r2SCAN run on oxygen vacancy near the GeO2/Ge(001) interface, at a depth of 1.9 Å in amorphous GeO2 from interface 1, 2-fold coordinated by Ge (remark: one site in one model; shallow levels aren't counted) finished: charge state of lowest formation energy over the whole Ge band gap = 0.00 e
r2SCAN run on oxygen vacancy near the SiO2/Ge(001) interface, at a depth of 1.7 Å in amorphous SiO2 from interface 2, 2-fold coordinated by Si (remark: one site in one model; shallow levels aren't counted) finished: charge state of lowest formation energy over the whole Ge band gap = 0.00 e